First-principles data

formula, symmetry, case, method, remark, result
CsCuZnSe2, Cmme, -, vdW-DF3-opt1, -, calculated band gap 1.85 eV
intermetallic Y4Ir7Pb6, Im-3m, uniaxial strain ε = +0.5% along [001], r²SCAN, -, calculated band gap 0.00 eV
intermetallic ScRuZn5, P4/mmm, "+2.4% biaxial strain in (001), no Poisson relaxation", r2SCAN+D3(BJ)-ATM, -, DOS near E_F (about ±0.2 eV) 0.577 states/eV per atom; strain-induced change in total energy 11.20 meV atom⁻¹; avg. in-plane stress (+ = tension) 4.330 GPa
ordered ZrS0.5Se1.5, Pmm2, -, EV93, -, calculated band gap 0.00 eV
Li5AgO4 (lithium silver oxide), C2/m, -, SevenNet-l3i5 (machine-learned potential), -, lowest zone-center optical phonon frequency (negative if imaginary) 175.0 cm⁻¹
CuCoS2, P63/mmc, -, B3PW91, -, calculated band gap 1.55 eV
FeNiMn2O6 (iron nickel manganese oxide), R3, -, LDA+U, not the ground state, largest single-site spin moment (m_max) 3.571 μ_B
ordered PbMo0.5W0.5O4, I-4, -, B1WC, -, calculated band gap 4.19 eV
V3B4 (vanadium boride), Immm, uniaxial strain ε = -1.5% along [001], r2SCAN+rVV10, -, DOS near E_F (about ±0.2 eV) 0.383 states/eV per atom
intermetallic DyCu2Pb2, I4/mmm, -, GGA-PBEsol, doubtful, DOS near E_F (about ±0.2 eV) 1.726 states/eV per atom
Sr2Fe4GeP3, Amm2, -, GGA-PBEsol, -, calculated band gap 0.00 eV
SiCl4, I-43m, at a pressure of 1.5 GPa, rVV10, -, calculated minimum direct band gap 5.326 eV
LaYScAlO6, R3, uniaxial strain ε = -0.5% along [11-20], GGA-PBEsol, doubtful, direction-averaged hole mass m_h (harmonic mean) 1.795 mₑ
Cs2Sr2PAs, P4mm, -, r²SCAN, -, volume 40.4 Å³/atom
intermetallic SrLi2Cu, Cmcm, -, GGA-PBEsol, -, volume 23.4 Å³/atom
Pd2AgCu3, I4/mmm, I4/mmm order with 67% unlike pairs, MACE-MPA-0 (machine-learned potential), -, v_t (polycrystal) 1.702 km s⁻¹; Debye temperature Θ_D from the average sound velocity 236.9 K